| formula | case | functional | remark | harmonic wavenumber [cm-1] |
|---|---|---|---|---|
| Cl-capped (001) face of silicon with 2×1 periodicity | band of the Si-Cl stretch of Cl bonded to Si (one mode per cell) at the reacting site before the step SiCl2(g) + Cl* → SiCl3* (at a surface Si atom), 2.4 nm² cell | rev-vdW-DF2 | - | 528 |
| amorphous SiO2 surface model (OH coverage = 4.1 nm⁻²) | band of the Si-O stretch of OH bonded to Si (mixed with the motion of the slab's own bonds; the higher in wavenumber of 2 such; one mode per cell) at the reacting site before the step O-H* + O-HfCl3* → (O)2HfCl2* + HCl (earlier: HfCl4 binds at O-H and loses Cl as HCl), 1.5 nm² cell | DFT-PBEsol | such values missed their lab check in r2SCAN+rVV10; one small patch, and a learned potential made the glass | 1039 |